First-principles data

formula; functional; remark; κ at 300 K in the Allen-Feldman model [W m-1 K-1]; thermal diffusivity coefficient at 300 K [mm²/s]
amorphous Sb15Te85; r2SCAN+rVV10; "a learned potential made the glass; this method failed its lab check; its conductivities tend to be low"; 0.151; 0.133
a-GeAsTeSe (atomic ratio Ge:As:Te:Se = 36:16:31:17); r2SCAN+rVV10; "a learned potential made the glass; this method failed its lab check; its conductivities tend to be low"; 0.154; 0.116
a-Al–Si–La–O (25.9 at.% Al, 6.6 at.% Si, 6.2 at.% La and 61.3 at.% O); r2SCAN+rVV10; "a learned potential made the glass; this method failed its lab check; its conductivities tend to be low"; 1.01; 0.452
a-Sn–Zn–W–O (16.4 at.% Sn, 14.5 at.% Zn, 5.5 at.% W and 63.6 at.% O); r2SCAN+rVV10; "a learned potential made the glass; this method failed its lab check; its conductivities tend to be low"; 0.729; 0.292
a-GeAsSe (atomic ratio Ge:As:Se = 5:27:68); r2SCAN+rVV10; "a learned potential made the glass; this method failed its lab check; its conductivities tend to be low"; 0.139; 0.105
a-SnGeTeSe (atomic ratio Sn:Ge:Te:Se = 13:37:29:21); r2SCAN+rVV10; "a learned potential made the glass; this method failed its lab check; its conductivities tend to be low"; 0.172; 0.126
a-InSiTe (atomic ratio In:Si:Te = 20:29:51); r2SCAN+rVV10; "a learned potential made the glass; this method failed its lab check; its conductivities tend to be low"; 0.129; 0.109
a-C:H (79 at.% C and 21 at.% H, 2.713 g/cm3); r2SCAN+rVV10; "a learned potential made the glass; the glass is under strong stress; this method failed its lab check; its conductivities tend to be low"; 1.83; 0.951
amorphous C51H28Si21 at 2.037 g/cm³; r2SCAN+rVV10; "a learned potential made the glass; the alloy has partly unmixed; this method failed its lab check; its conductivities tend to be low"; 0.761; 0.425
amorphous Ge44Si26Se30; r2SCAN+rVV10; "a learned potential made the glass; this method failed its lab check; its conductivities tend to be low"; 0.256; 0.165
amorphous C60B40 at 2.356 g/cm³; r2SCAN+rVV10; "a learned potential made the glass; this method failed its lab check; its conductivities tend to be low"; 1.77; 0.810
a-Al–Si–P–O (20.7 at.% Al, 13.1 at.% Si, 2.5 at.% P and 63.6 at.% O); r2SCAN+rVV10; "a learned potential made the glass; this method failed its lab check; its conductivities tend to be low"; 0.994; 0.501
a-InPTe (atomic ratio In:P:Te = 16:12:72); r2SCAN+rVV10; "a learned potential made the glass; this method failed its lab check; its conductivities tend to be low"; 0.130; 0.112
a-Hf–Al–La–Zr–O–N (18.2 at.% Hf, 10.3 at.% Al, 5.9 at.% La, 5.1 at.% Zr, 40 at.% O and 20.6 at.% N); r2SCAN+rVV10; "a learned potential made the glass; this method failed its lab check; its conductivities tend to be low"; 0.747; 0.323
a-InGeTe3; r2SCAN+rVV10; "a learned potential made the glass; this method failed its lab check; its conductivities tend to be low"; 0.143; 0.118
a-Al–B–O (20 at.% Al, 20 at.% B and 60 at.% O); r2SCAN+rVV10; "a learned potential made the glass; this method failed its lab check; its conductivities tend to be low"; 0.932; 0.439
amorphous Zn65In25Al10 oxide; r2SCAN+rVV10; "a learned potential made the glass; this method failed its lab check; its conductivities tend to be low"; 0.771; 0.290
a-SiTe4; r2SCAN+rVV10; "a learned potential made the glass; this method failed its lab check; its conductivities tend to be low"; 0.112; 0.104
a-Zr–Hf–O (28.3 at.% Zr, 5 at.% Hf and 66.7 at.% O); r2SCAN+rVV10; "a learned potential made the glass; this method failed its lab check; its conductivities tend to be low"; 0.996; 0.394
amorphous Al79Hf16Ta5 oxide; r2SCAN+rVV10; "a learned potential made the glass; this method failed its lab check; its conductivities tend to be low"; 1.15; 0.452
a-Na–O–Si (22.6 at.% Na, 55.4 at.% O and 22 at.% Si); r2SCAN+rVV10; "a learned potential made the glass; this method failed its lab check; its conductivities tend to be low"; 0.725; 0.355
amorphous Si61Al27B12 oxide; r2SCAN+rVV10; "a learned potential made the glass; this method failed its lab check; its conductivities tend to be low"; 0.890; 0.508
a-Si–Al–Zr–O–N (20.3 at.% Si, 13.4 at.% Al, 2.5 at.% Zr, 60 at.% O and 3.8 at.% N); r2SCAN+rVV10; "a learned potential made the glass; this method failed its lab check; its conductivities tend to be low"; 0.970; 0.478
a-Si–Al–Zn–O (27.8 at.% Si, 3.9 at.% Al, 3.5 at.% Zn and 64.9 at.% O); r2SCAN+rVV10; "a learned potential made the glass; the cells have voids; this method failed its lab check; its conductivities tend to be low"; 0.858; 0.489
a-GeSiSbTe (atomic ratio Ge:Si:Sb:Te = 36:17:16:31); r2SCAN+rVV10; "a learned potential made the glass; this method failed its lab check; its conductivities tend to be low"; 0.163; 0.124
amorphous Ga50Ge30W20 oxide; r2SCAN+rVV10; "a learned potential made the glass; this method failed its lab check; its conductivities tend to be low"; 0.572; 0.276
a-GaGeSeS (atomic ratio Ga:Ge:Se:S = 20:16:14:50); r2SCAN+rVV10; "a learned potential made the glass; this method failed its lab check; its conductivities tend to be low"; 0.221; 0.153
amorphous Si15Sb9Te76; r2SCAN+rVV10; "a learned potential made the glass; this method failed its lab check; its conductivities tend to be low"; 0.117; 0.107
a-Zr–Ta–Nb–O (18.1 at.% Zr, 9.3 at.% Ta, 3.7 at.% Nb and 68.8 at.% O); r2SCAN+rVV10; "a learned potential made the glass; this method failed its lab check; its conductivities tend to be low"; 0.889; 0.368
amorphous Hf65Sc35 oxynitride with 50% N; r2SCAN+rVV10; "a learned potential made the glass; this method failed its lab check; its conductivities tend to be low"; 0.813; 0.331
amorphous Hf42La31Al15Zr12 oxide; r2SCAN+rVV10; "a learned potential made the glass; this method failed its lab check; its conductivities tend to be low"; 0.780; 0.331
amorphous Hf54La46 oxynitride with 33% N; r2SCAN+rVV10; "a learned potential made the glass; this method failed its lab check; its conductivities tend to be low"; 0.708; 0.331